Calculated properties

| Crystal | System | Theory | Remark | Result |
|---|---|---|---|---|
| hexagonal SiC (4H, P6₃mc) with 3.0×10²¹ Ti atoms/cm³ occupying 6.25% of the Si positions | uncharged dopants in a regular array, each on a quasi-cubic site next to 4 carbon atoms, r2SCAN lattice as before doping, 3m symmetry at the dopant, SOC ignored | HSE06 on r²SCAN geometries | not checked against measurements; another form is close in energy, and other methods may prefer it | impurity scattering potential for electrons (rms matrix element times cell volume) at q = 1.18 Å⁻¹ and 0.00 eV from the conduction band edge 20 eV Å³ |
| aqueous oxidation of the Si-Ge bond of SiH2-Ge on an edge of a ten-atom cage cut from silicon and capped with H, as on a (100) face, with Si elsewhere (a cluster model of SiGe) by HO2⁻ | stepwise oxidation mechanism, 3 additional explicit waters, etchant concentration 1 mol/L | LC-ωPBE-D3(BJ)/SMD//B3LYP-D4 | this method missed its lab check | relative Gibbs energy of the pre-reactive complex (25 °C, separated reactants as zero) 16.1 kJ/mol; G(TS1) − G(separated reactants) for Si–O formation at 25 °C 45.1 kJ/mol; ΔG$_{IM}$ relative to the sum of the isolated reactants (adduct intermediate, T = 25 °C) 28.0 kJ/mol; Gibbs free energy of TS2 (Ge–O bond formation, Si–Ge and O–O bond cleavage) relative to the separated reactants at 25 °C 82.4 kJ/mol; product-complex free energy at 25 °C, referenced to the free reactants -370.7 kJ/mol |
| wurtzite AlN with Sr on 8.33% of the cation sites and Ge on 8.33% of the cation sites | stress-free, one quasi-random Al40Sr4Ge4N48 cell, uniform polarization reversal through the layered hexagonal structure | DFT (LDA) | the same calculation in r2SCAN+rVV10 missed its lab check; real films switch at far lower fields | intrinsic coercive field for forward switching, from the steepest slope of the energy path 33.5 MV/cm; intrinsic coercive field from the maximum slope of the switching path, backward 33.1 MV/cm |
| the reaction HCHO* → CH2* + O* on Ru(0001) precovered with 1.9 (Cp) per nm² | 1.59 nm² cell | rev-vdW-DF2 | not checked against measurements | reaction energy with each species adsorbed separately -0.98 eV |
| Ruddlesden-Popper Sr5Ti4O13 with 2 Pb for Sr in 2 formula units | lowest arrangement found, stress-free, space group P-1, the ideal Ruddlesden-Popper cell's axes a ≤ b, single domain at 0 K and fixed strain | r²SCAN+rVV10 with PBEsol's Born charges and ε∞ | this method missed its lab check; functionals disagree over twofold along one direction | orientationally averaged static dielectric constant 212; total (electronic + ionic) dielectric constant along a 374; static permittivity in the b direction 153; static k value in the c direction 108 |
| Cl substituting for Ni at the metastable form of the coincidence interface of Si-terminated NiSi2(111) with N-terminated TiN(111) | solute at an Ni site, 1.7 Å from the interface plane, 0.88 nm² of interface per solute atom, matching 7:12 surface unit cells, rotated 10.9°, TiN at -2.8% and -2.8% strain | DFT-r2SCAN | not checked against measurements; an idealized interface, with no sites tried inside the TiN; the clean interface may be only metastable | bulk-to-segregation-site energy difference for the solute, substitutional in bulk NiSi$_2$ as reference (negative = exothermic segregation) -3.76 eV |
| Ti(OiPr)4 adsorbed on bare Ti(0001) | not dissociated, surface concentration 0.64E14 cm-2 | r²SCAN+rVV10 | partly dissociated, with a bond stretched by over 18%; the slab's magnetism is unchecked; the slab's magnetism is probably much exaggerated; at best metastable, as a reacted form is lower in r2SCAN+rVV10 | Δφ upon adsorption -1.51 eV; adsorbate magnetic moment, Hirshfeld spin analysis, magnitude 1.21 Bohr magnetons |
| reaction AlH(EtCp)* → Al(EtCp)* + H* on Al/Ir-terminated IrAl(110) | - | harmonic transition-state theory on r²SCAN+rVV10//rev-vdW-DF2 | the same calculation in rev-vdW-DF2 missed its lab check on barriers; an adsorbate's ring lies on the surface, and has nearly left its metal; DFT didn't follow the whole path | log10(k$_1$/s⁻¹), forward step, T = 200 °C 5.8; log10(k$_1$/s⁻¹), forward step, T = 300 °C 7.0; log10(k$_1$/s⁻¹), forward step, T = 400 °C 7.9 |
| amorphous gallium-zinc oxide (1:1 Ga:Zn) | H atom (neighbours Ga at 1.69 Å (which has 2 O), Zn at 1.90 Å (3 O), Zn at 1.90 Å (4 O); nearest O at 2.47 and 2.55 Å) at an O vacancy holding one H (charge -1; as H on metal; the missing O was bonded to 2 Ga and 2 Zn; nearest metals Ga at 1.1 Å, Ga at 1.7 Å, Zn at 2.3 Å, Zn at 2.4 Å and Zn at 3.5 Å) | HSE06 on r²SCAN geometries | such values missed their lab check, which had only other elements; a learned potential made the glass; metals trap two of the electrons | ²H NMR quadrupolar coupling parameter C_Q 0.047 MHz; η (EFG) 0.60 |
| H/Ag(111) with 4.6 H atoms nm⁻² adsorbed on the originally clean surface | removal of one surface atom as Ag(g), surface unit cell of 0.86 nm² | rev-vdW-DF2//r²SCAN+rVV10 | not checked against measurements; an upper bound | energy cost of removal at the easiest site found, with any ligands abstracted from the surface 3.44 eV |
| CoCp(CO)2 adsorbed on fluorinated monoclinic ZrO2(-111), with 18.0 F per nm² | not dissociated, surface concentration 0.75E14 cm-2 | r²SCAN+rVV10 | the surface is metastable, as it has a lower form; a bond of the surface opens | shortest bond from adsorbate O to surface Zr 2.39 Å; maximum change in Co–C bond length upon adsorption -0.041 Å; maximum change in C–O bond length upon adsorption 0.026 Å; maximum adsorption-induced C–C bond length change 0.015 Å |
| hafnium-doped wurtzite AlN (6.25% of the cation sites) with 2.08% compensating cation vacancies | film orientation (0001), biaxial strain -2%, one Al$_{44}$Hf$_3$N$_{48}$ SQS, switching path: uniform, via layered hexagonal | DFT (LDA) | not checked against measurements | ferroelectric switching energy barrier 474.6 meV per formula unit; reaction energy of polarization switching, E$_{final}$ − E$_{initial}$, without dopant rearrangement 3.2 meV per formula unit; switched charge density along c divided by two (P$_s$) 139.5 μC/cm² |